{"compound": "LiF (100) surface", "system": "ligand transfer F* + Hacac → acac* + HF, which hands acac to a top Li atom (originally bonded to 5 F), 1.18 nm² surface cell", "method": "rev-vdW-DF2//r2SCAN+rVV10", "remark": "not checked against measurements; includes a rearrangement after desorption; other bonds change too; the ligand ends on another atom", "energy change on desorption of the gaseous product [eV]": -0.22}